Relaxed structures from a DFT study of these cases:
- the etch step (*Ge)(*GeH)GeCl2 + Cl2(g) → (*GeH)GeCl3 + *GeCl (Cl2 breaking the Ge-Ge back bond; once the site has reacted with 1 HCl) on Ge(110), with one H on each top Ge atom
- the etch step Cl2(g) → Cl (on a further H) + Cl (on the site's own Ge and its neighbour Ge), with the surface's Ge-Ge (the named bond) and Ge-Ge and Ge-H parted, which frees HCl (the first reaction of Cl2 near the Ge-Ge back bond of (*Ge)(*GeH)GeCl2; once the site has reacted with 1 HCl) on Ge(110), with one H on each top Ge atom

They can include metastable forms and reference structures, such as a clean host or a free molecule. Learned potentials proposed many of the starting structures, and made any amorphous part.

A slab (Cl2Ge60H24), relaxed in r2SCAN+rVV10 with the first 24 atoms held:
86
Lattice="11.9997 0 0 0 11.3135 0 0 0 25" pbc="T T F"
H 2 0.518 6
H 6 0.518 6
H 10 0.518 6
H 0 3.724 6
H 4 3.724 6
H 8 3.724 6
H 2 6.175 6
H 6 6.175 6
H 10 6.175 6
H 0 9.381 6
H 4 9.381 6
H 8 9.381 6
Ge 2 1.414 7.253
Ge 6 1.414 7.253
Ge 10 1.414 7.253
Ge 0 2.828 7.253
Ge 4 2.828 7.253
Ge 8 2.828 7.253
Ge 2 7.071 7.253
Ge 6 7.071 7.253
Ge 10 7.071 7.253
Ge 0 8.485 7.253
Ge 4 8.485 7.253
Ge 8 8.485 7.253
Ge 2.014 0.006 9.229
Ge 4.005 4.228 9.249
Ge 7.986 4.234 9.227
Ge 11.996 4.24 9.223
Ge 2.003 5.647 9.225
Ge 5.993 5.659 9.233
Ge 9.992 5.656 9.23
Ge 0.02 9.919 9.215
Ge 4.007 9.906 9.241
Ge 7.986 9.91 9.231
Ge 9.999 11.296 9.218
Ge 6 0.017 9.281
Ge 2.002 1.385 11.243
Ge 9.993 1.381 11.207
Ge 3.999 2.799 11.25
Ge 8.009 2.807 11.21
Ge 11.99 2.791 11.183
Ge 2.007 7.07 11.203
Ge 5.983 7.086 11.215
Ge 10.014 7.163 11.154
Ge 0.028 8.524 11.205
Ge 3.986 8.5 11.24
Ge 7.976 8.519 11.233
Ge 5.993 1.387 11.356
Ge 11.982 4.275 13.094
Ge 8.117 4.373 13.055
Ge 2.009 5.6 13.146
Ge 10.07 5.778 13.112
Ge 4.039 4.209 13.235
Ge 6.04 5.63 13.161
Ge 11.987 9.894 13.233
Ge 9.982 11.31 13.226
Ge 1.98 -0.001 13.269
Ge 3.938 9.812 13.317
Ge 7.993 9.873 13.287
Ge 5.943 11.217 13.395
H 6.823 2.358 14.758
Ge 8.177 3.056 15.043
Ge 10.011 1.496 15.142
Ge 11.944 2.933 15.08
Ge 1.936 6.939 15.14
Ge 1.871 1.505 15.189
Ge 6.028 6.973 15.164
Ge 10.019 7.065 15.173
Ge 3.963 8.232 15.2
Ge 0.019 8.435 15.186
Ge 7.995 8.402 15.228
Ge 3.894 2.871 15.295
Ge 5.521 1.047 15.627
H 11.932 3.832 16.33
H 8.001 3.884 16.317
H 10.029 0.687 16.443
H 1.87 6.021 16.374
H 6.053 6.041 16.389
H 10.046 6.083 16.358
H 0.076 9.311 16.449
H 1.624 0.681 16.452
H 3.861 3.795 16.523
H 7.977 9.279 16.49
H 3.927 8.908 16.559
Cl 4.191 11.238 17.015
Cl 7.134 0.977 17.137

A slab (Cl2Ge60H24), relaxed in r2SCAN+rVV10 with the first 24 atoms held:
86
Lattice="11.9997 0 0 0 11.3135 0 0 0 27.5" pbc="T T F"
H 2 0.518 6
H 6 0.518 6
H 10 0.518 6
H 0 3.724 6
H 4 3.724 6
H 8 3.724 6
H 2 6.175 6
H 6 6.175 6
H 10 6.175 6
H 0 9.381 6
H 4 9.381 6
H 8 9.381 6
Ge 2 1.414 7.253
Ge 6 1.414 7.253
Ge 10 1.414 7.253
Ge 0 2.828 7.253
Ge 4 2.828 7.253
Ge 8 2.828 7.253
Ge 2 7.071 7.253
Ge 6 7.071 7.253
Ge 10 7.071 7.253
Ge 0 8.485 7.253
Ge 4 8.485 7.253
Ge 8 8.485 7.253
Ge 2.014 0.006 9.229
Ge 4.005 4.228 9.249
Ge 7.986 4.234 9.227
Ge 11.996 4.24 9.223
Ge 2.003 5.647 9.225
Ge 5.993 5.659 9.233
Ge 9.992 5.656 9.23
Ge 0.02 9.919 9.215
Ge 4.007 9.906 9.241
Ge 7.986 9.91 9.231
Ge 9.999 11.296 9.218
Ge 6 0.017 9.281
Ge 2.002 1.385 11.243
Ge 9.993 1.381 11.207
Ge 3.999 2.799 11.25
Ge 8.009 2.807 11.21
Ge 11.99 2.791 11.183
Ge 2.007 7.07 11.203
Ge 5.983 7.086 11.215
Ge 10.014 7.163 11.154
Ge 0.028 8.524 11.205
Ge 3.986 8.5 11.24
Ge 7.976 8.519 11.233
Ge 5.993 1.387 11.356
Ge 11.982 4.275 13.094
Ge 8.117 4.373 13.055
Ge 2.009 5.6 13.146
Ge 10.07 5.778 13.112
Ge 4.039 4.209 13.235
Ge 6.04 5.63 13.161
Ge 11.987 9.894 13.233
Ge 9.982 11.31 13.226
Ge 1.98 -0.001 13.269
Ge 3.938 9.812 13.317
Ge 7.993 9.873 13.287
Ge 5.943 11.217 13.395
H 6.823 2.358 14.758
Ge 8.177 3.056 15.043
Ge 10.011 1.496 15.142
Ge 11.944 2.933 15.08
Ge 1.936 6.939 15.14
Ge 1.871 1.505 15.189
Ge 6.028 6.973 15.164
Ge 10.019 7.065 15.173
Ge 3.963 8.232 15.2
Ge 0.019 8.435 15.186
Ge 7.995 8.402 15.228
Ge 3.894 2.871 15.295
Ge 5.521 1.047 15.626
H 11.932 3.832 16.33
H 8.001 3.884 16.317
H 10.029 0.687 16.443
H 1.87 6.021 16.374
H 6.053 6.041 16.389
H 10.046 6.083 16.358
H 0.076 9.311 16.449
H 1.624 0.681 16.452
H 3.861 3.795 16.523
H 7.977 9.279 16.49
H 3.927 8.908 16.559
Cl 4.191 11.238 17.015
Cl 7.134 0.977 17.137

A slab (Cl4Ge60H24), relaxed in r2SCAN+rVV10 with the first 24 atoms held:
88
Lattice="11.9997 0 0 0 11.3135 0 0 0 27.5" pbc="T T F"
H 2 0.518 6
H 6 0.518 6
H 10 0.518 6
H 0 3.724 6
H 4 3.724 6
H 8 3.724 6
H 2 6.175 6
H 6 6.175 6
H 10 6.175 6
H 0 9.381 6
H 4 9.381 6
H 8 9.381 6
Ge 2 1.414 7.253
Ge 6 1.414 7.253
Ge 10 1.414 7.253
Ge 0 2.828 7.253
Ge 4 2.828 7.253
Ge 8 2.828 7.253
Ge 2 7.071 7.253
Ge 6 7.071 7.253
Ge 10 7.071 7.253
Ge 0 8.485 7.253
Ge 4 8.485 7.253
Ge 8 8.485 7.253
Ge 2.014 0.005 9.228
Ge 4.005 4.228 9.247
Ge 7.986 4.233 9.227
Ge 11.997 4.24 9.224
Ge 2.003 5.648 9.227
Ge 5.993 5.658 9.232
Ge 9.991 5.656 9.23
Ge 0.019 9.918 9.215
Ge 4.006 9.905 9.242
Ge 7.986 9.909 9.231
Ge 9.999 11.295 9.217
Ge 6 0.017 9.281
Ge 2.002 1.383 11.241
Ge 9.994 1.38 11.206
Ge 3.999 2.798 11.245
Ge 8.01 2.806 11.208
Ge 11.991 2.791 11.185
Ge 2.007 7.071 11.206
Ge 5.982 7.083 11.215
Ge 10.013 7.161 11.155
Ge 0.026 8.521 11.202
Ge 3.989 8.501 11.243
Ge 7.974 8.517 11.233
Ge 5.994 1.389 11.357
Ge 11.982 4.273 13.1
Ge 8.116 4.371 13.053
Ge 2.008 5.6 13.149
Ge 10.07 5.777 13.114
Ge 4.037 4.208 13.226
Ge 6.038 5.628 13.162
Ge 11.987 9.888 13.23
Ge 9.982 11.304 13.221
Ge 3.943 9.812 13.324
Ge 7.991 9.871 13.289
Ge 1.981 11.305 13.262
Ge 5.947 11.226 13.403
H 6.807 2.417 14.831
Ge 10.003 1.487 15.136
Ge 11.939 2.923 15.083
Ge 8.194 3.075 15.052
Ge 1.939 6.939 15.146
Ge 1.866 1.493 15.181
Ge 6.029 6.963 15.171
Ge 10.019 7.065 15.176
Ge 3.968 8.23 15.207
Ge 0.02 8.434 15.185
Ge 7.993 8.398 15.23
Ge 3.867 2.886 15.29
Ge 5.511 1.075 15.638
H 11.931 3.816 16.335
H 8.091 3.924 16.319
H 1.634 0.666 16.445
H 10.017 0.676 16.436
H 1.873 6.023 16.38
H 6.059 6.024 16.39
H 10.049 6.085 16.362
H 0.075 9.315 16.445
H 3.774 3.838 16.491
H 7.972 9.28 16.489
H 3.931 8.914 16.562
Cl 4.211 11.245 17.03
Cl 7.138 1.006 17.177
Cl 5.948 3.371 18.484
Cl 4.979 5.014 19.136

A slab (Cl4Ge60H24), relaxed in r2SCAN+rVV10 with the first 24 atoms held:
88
Lattice="11.9997 0 0 0 11.3135 0 0 0 27.5" pbc="T T F"
H 2 0.518 6
H 6 0.518 6
H 10 0.518 6
H 0 3.724 6
H 4 3.724 6
H 8 3.724 6
H 2 6.175 6
H 6 6.175 6
H 10 6.175 6
H 0 9.381 6
H 4 9.381 6
H 8 9.381 6
Ge 2 1.414 7.253
Ge 6 1.414 7.253
Ge 10 1.414 7.253
Ge 0 2.828 7.253
Ge 4 2.828 7.253
Ge 8 2.828 7.253
Ge 2 7.071 7.253
Ge 6 7.071 7.253
Ge 10 7.071 7.253
Ge 0 8.485 7.253
Ge 4 8.485 7.253
Ge 8 8.485 7.253
Ge 2.014 0.005 9.227
Ge 4.005 4.229 9.248
Ge 7.986 4.232 9.23
Ge 11.995 4.241 9.222
Ge 2.002 5.646 9.225
Ge 5.995 5.658 9.233
Ge 9.991 5.656 9.23
Ge 0.019 9.918 9.216
Ge 4.008 9.906 9.238
Ge 7.987 9.909 9.232
Ge 9.999 11.297 9.22
Ge 6.001 0.018 9.281
Ge 2.001 1.387 11.238
Ge 9.994 1.383 11.209
Ge 4.001 2.799 11.247
Ge 8.009 2.809 11.217
Ge 11.991 2.794 11.184
Ge 2.007 7.069 11.202
Ge 5.986 7.084 11.215
Ge 10.012 7.158 11.156
Ge 0.025 8.519 11.204
Ge 3.987 8.495 11.232
Ge 7.977 8.52 11.235
Ge 5.994 1.388 11.358
Ge 11.988 4.278 13.096
Ge 8.117 4.369 13.07
Ge 10.072 5.774 13.116
Ge 4.043 4.216 13.229
Ge 2.012 5.607 13.153
Ge 6.045 5.635 13.168
Ge 11.983 9.888 13.231
Ge 9.983 11.312 13.227
Ge 3.938 9.808 13.302
Ge 7.993 9.876 13.289
Ge 1.979 11.302 13.252
Ge 5.937 11.214 13.394
H 6.824 2.351 14.774
Ge 10.014 1.496 15.144
Ge 11.948 2.932 15.078
Ge 8.175 3.051 15.06
Ge 1.946 6.949 15.149
Ge 1.861 1.485 15.176
Ge 6.032 6.984 15.167
Ge 10.023 7.062 15.176
Ge 3.97 8.248 15.197
Ge 0.021 8.435 15.189
Ge 8.003 8.404 15.228
Ge 3.887 2.846 15.27
Ge 5.521 1.025 15.643
H 11.952 3.823 16.332
H 8.006 3.869 16.341
H 1.621 0.656 16.437
H 10.055 0.684 16.443
H 1.885 6.029 16.381
H 6.057 6.055 16.391
H 10.046 6.081 16.361
H 0.074 9.316 16.449
H 3.777 3.794 16.498
H 3.938 8.961 16.538
H 7.99 9.275 16.492
Cl 7.181 0.868 17.086
Cl 4.187 11.277 17.072
Cl 5.372 3.809 18.131
Cl 6.824 3.962 19.524

A slab (Cl4Ge60H24), relaxed in r2SCAN+rVV10 with the first 24 atoms held:
88
Lattice="11.9997 0 0 0 11.3135 0 0 0 27.5" pbc="T T F"
H 2 0.518 6
H 6 0.518 6
H 10 0.518 6
H 0 3.724 6
H 4 3.724 6
H 8 3.724 6
H 2 6.175 6
H 6 6.175 6
H 10 6.175 6
H 0 9.381 6
H 4 9.381 6
H 8 9.381 6
Ge 2 1.414 7.253
Ge 6 1.414 7.253
Ge 10 1.414 7.253
Ge 0 2.828 7.253
Ge 4 2.828 7.253
Ge 8 2.828 7.253
Ge 2 7.071 7.253
Ge 6 7.071 7.253
Ge 10 7.071 7.253
Ge 0 8.485 7.253
Ge 4 8.485 7.253
Ge 8 8.485 7.253
Ge 2.012 0.007 9.23
Ge 4.005 4.228 9.248
Ge 7.988 4.234 9.227
Ge 11.995 4.239 9.224
Ge 2.002 5.646 9.223
Ge 5.994 5.66 9.232
Ge 9.992 5.659 9.235
Ge 0.021 9.918 9.215
Ge 4.006 9.909 9.241
Ge 7.987 9.907 9.232
Ge 9.999 11.293 9.219
Ge 6.004 0.016 9.279
Ge 1.999 1.382 11.248
Ge 9.993 1.372 11.215
Ge 4.002 2.785 11.238
Ge 8.014 2.807 11.211
Ge 11.984 2.789 11.187
Ge 2.007 7.074 11.195
Ge 5.98 7.093 11.209
Ge 10.016 7.169 11.16
Ge 0.027 8.531 11.208
Ge 3.984 8.508 11.243
Ge 7.977 8.522 11.24
Ge 5.999 1.383 11.353
Ge 8.126 4.408 13.028
Ge 11.973 4.295 13.081
Ge 2.023 5.582 13.117
Ge 6.028 5.626 13.144
Ge 10.075 5.82 13.146
Ge 4.042 4.189 13.215
Ge 9.979 11.285 13.24
Ge 1.979 -0.001 13.278
Ge 3.938 9.809 13.33
Ge -0.001 9.879 13.254
Ge 7.981 9.858 13.309
Ge 5.943 11.22 13.395
H 6.787 2.415 14.738
Ge 8.134 3.113 15.03
Ge 9.988 1.583 15.068
Ge 11.958 2.965 15.082
Ge 1.953 6.895 15.113
Ge 1.861 1.506 15.2
Ge 6.029 6.947 15.152
Ge 10.031 7.097 15.235
Ge 3.965 8.205 15.198
Ge 0.07 8.413 15.202
Ge 3.882 2.875 15.287
Ge 7.975 8.393 15.258
Ge 5.501 1.052 15.616
H 7.987 3.93 16.311
H 11.917 3.857 16.333
H 1.896 5.971 16.342
H 6.041 6.005 16.369
H 10.055 6.077 16.384
H 0.274 9.282 16.443
H 1.605 0.697 16.47
H 10.005 0.82 16.481
H 3.862 3.809 16.508
H 7.855 9.273 16.504
H 3.914 8.852 16.57
Cl 4.185 11.201 16.963
Cl 7.103 1.034 17.124
Cl 10.14 10.669 17.429
Cl 10.215 8.888 18.615

A slab (Cl4Ge60H24), relaxed in r2SCAN+rVV10 with the first 24 atoms held:
88
Lattice="11.9997 0 0 0 11.3135 0 0 0 25" pbc="T T F"
H 2 0.518 6
H 6 0.518 6
H 10 0.518 6
H 0 3.724 6
H 4 3.724 6
H 8 3.724 6
H 2 6.175 6
H 6 6.175 6
H 10 6.175 6
H 0 9.381 6
H 4 9.381 6
H 8 9.381 6
Ge 2 1.414 7.253
Ge 6 1.414 7.253
Ge 10 1.414 7.253
Ge 0 2.828 7.253
Ge 4 2.828 7.253
Ge 8 2.828 7.253
Ge 2 7.071 7.253
Ge 6 7.071 7.253
Ge 10 7.071 7.253
Ge 0 8.485 7.253
Ge 4 8.485 7.253
Ge 8 8.485 7.253
Ge 2.004 0.012 9.235
Ge 10.003 0.008 9.237
Ge 8.001 4.243 9.243
Ge 11.997 4.233 9.232
Ge 1.987 5.646 9.229
Ge 5.999 5.647 9.224
Ge 10.008 5.649 9.226
Ge 0.006 9.911 9.228
Ge 3.994 9.9 9.228
Ge 8.007 9.9 9.228
Ge 6.002 11.31 9.226
Ge 3.997 4.242 9.252
Ge 1.999 1.434 11.224
Ge 6.008 1.44 11.201
Ge 10.001 1.434 11.224
Ge 0.001 2.851 11.245
Ge 1.965 7.043 11.227
Ge 5.996 7.061 11.203
Ge 10.034 7.064 11.209
Ge 3.968 8.433 11.177
Ge 8.019 8.443 11.184
Ge 0 8.517 11.227
Ge 4.003 2.838 11.272
Ge 8.01 2.851 11.259
Ge 5.98 11.123 13.004
Ge 2.015 0.015 13.198
Ge 9.95 0.036 13.214
Ge 8.024 4.288 13.246
Ge 6.037 5.705 13.231
Ge 10.03 5.688 13.221
Ge 3.939 9.825 13.155
Ge 8.035 9.839 13.166
Ge 11.98 9.963 13.207
Ge 0.006 4.223 13.274
Ge 4.055 4.282 13.268
Ge 2.004 5.662 13.256
Cl 5.905 0.846 14.947
Ge 1.96 1.374 15.212
Ge 9.894 1.42 15.22
Ge 11.943 2.72 15.213
Ge 6.009 7.134 15.195
Ge 10.024 7.143 15.184
Ge 1.982 7.152 15.2
Ge 4.002 8.501 15.187
Ge 8.009 8.502 15.19
Ge 11.998 8.548 15.17
Ge 3.54 3.203 15.424
Ge 8.299 3.23 15.414
H 2.616 4.298 16.012
H 7.001 2.973 16.163
H 9.072 4.28 16.225
H 2.021 0.464 16.445
H 6.013 6.215 16.423
H 8.014 9.449 16.399
H 11.99 9.439 16.424
H 4.009 9.452 16.393
H 9.89 0.503 16.453
H 11.978 3.612 16.467
H 1.93 6.32 16.49
H 10.07 6.287 16.458
Ge 4.533 2.902 17.656
Cl 5.644 1.153 18.232
Cl 5.607 4.553 18.539
Cl 2.704 2.779 18.817
